Computed values

Q: What does r2SCAN+rVV10 with HSE06 band edges give for MoSi₂(001) on a B(011̄2) substrate (remark: this method failed a lab check: a barrier's change between two metals on one substrate)?
A: The electron barrier is 1.56 eV and the hole barrier is 0.49 eV.

Q: What does r2SCAN give for crystalline PtTa on top of amorphous ZrO₂ (remark: a learned potential made the glass; this method failed its lab check)?
A: The effective work function is 4.113 eV.

Task: estimate the r2SCAN result for NbC on AlP(110).
Answer: interface energy 1.06 J/m²

Task: estimate the r2SCAN result for the Lu₃Si₅/Ge(001) metal-semiconductor junction.
Answer: interface energy 0.86 J/m²

Q: What does r2SCAN+rVV10 with HSE06 band edges give for CdSnP₂(101) grown on SiC(110) (F4̄3m)?
A: The valence offset (film less substrate) is 1.35 eV and the conduction offset (film less substrate) is 0.33 eV.

Task: estimate the r2SCAN with HSE06 band edges result for NbAl3 on AlGaN2(10-10) (remark: this method failed its lab check).
Answer: electron barrier 1.73 eV and hole barrier 2.45 eV

Task: estimate the r2SCAN+rVV10 result for the RuO₂(110)/Sr₃Ti₂O₇(001) interface.
Answer: shortest distance across 1.85 Å and interface dipole 2.09 eV

Task: estimate the r2SCAN result for YB2 on BAs(001).
Answer: interface energy 1.16 J/m²

Q: What does r2SCAN+rVV10 give for K(110) on LaB6(111) (calcium hexaboride structure)?
A: The work of separation is 0.77 J/m², the work of adhesion (at most twice the metal's surface energy) is 0.26 J/m², the contact angle is 0 degrees and the spacing is 2.47 Å.

Q: What does r2SCAN with hybrid band edges give for an amorphous Ca₀.₉Al₀.₁O₁.₀₅ gate dielectric on GaAs (remark: a learned potential made the glass; this method failed its lab check)?
A: The electron barrier is 1.645 eV and the hole barrier is 2.421 eV.

Q: What does dielectric-dependent PBE0 give for an amorphous La₀.₉Sr₀.₁O₁.₄₅ gate dielectric on GaN (remark: a learned potential made the glass)?
A: The calculated insulator gap is 4.709 eV.

Task: estimate the r2SCAN+rVV10 result for R-3c Ga2O3(0001) on Fm-3m Pd(111) (remark: this method missed its lab check).
Answer: static permittivity of the film's bulk crystal along the normal 17.9 and electronic permittivity of the film's bulk crystal along the normal 3.95

Task: estimate the r2SCAN+rVV10 result for the IrO₂(110)/orthorhombic perovskite BaTiO₃(100) interface (remark: this method failed a lab check: work of separation).
Answer: work of separation 2.17 J/m²

Task: estimate the r2SCAN with hybrid band edges result for an amorphous B₀.₅Ti₀.₅O₁.₀₇N₀.₄₆ gate dielectric on 4H-SiC (remark: a learned potential made the glass).
Answer: hole barrier 1.052 eV

Task: estimate the r2SCAN+rVV10 result for P-4m2 Si3Ge(112) [diamond structure (110)] on Fd-3m CoAl2O4(110).
Answer: work of separation 1.61 J/m², shortest distance across 1.74 Å and interface dipole 0.69 eV

Q: What does r2SCAN+rVV10 give for 1L-PtTeSe/1L-PdS₂?
A: The binding energy is 16.38 meV/Å², the spacing is 3.195 Å and the interface dipole is 0.152 eV.